PdAl3(100) slab [Pnma, orthorhombic], 10.1-Å-thick slab by DFT-PBEsol (remark: doubtful: the cells may differ in a second way, such as a distortion that only some of them made, so their differences needn't come from the stated change) => N(E) within ~0.2 eV of EF 0.336 states/eV per atom
B1 titanium(IV) carbide, Re_{Ti}, 6.25% Re substitution by rev-vdW-DF2 => N(E) within ~0.4 eV of EF 0.271 states/eV per atom
K3TaSeTe3 [R3m] by r2SCAN0 => calculated largest energy gap near the Fermi level 2.934 eV, calculated highest occupied to lowest unoccupied eigenvalue gap 2.934 eV
TiV3C2Ge2 [P3m1], neutral Ge-on-V antisite (site 2 of 3), 32-atom cell, from the pure elements by DFT-HSE06 (remark: doubtful: it includes the strain energy of another functional's geometry) => E_form 5.19 eV
ScV2Ga4 [I4/mmm], neutral Ga vacancy, 28-atom cell by HSE12 => N(E) within ~0.4 eV of EF 0.379 states/eV per atom
TaPd(101) slab [P4/mmm, tetragonal], 11.5-Å-thick slab by DFT-r2SCAN => N(E) within ~0.2 eV of EF 0.956 states/eV per atom
Zr6S3Se8Cl, sheet, close pair by DFT-PBEsol (remark: doubtful) => WF 5.05 eV
Ga2Se3S2 [Cm, monoclinic] by PET-MAD-S 1.6 (machine-learned potential) (remark: doubtful: the cell and its end members may not have kept one structure) => energy relative to the composition-weighted average of Ga2Se5 and Ga2S5 in their I4/m forms -36.43 meV/atom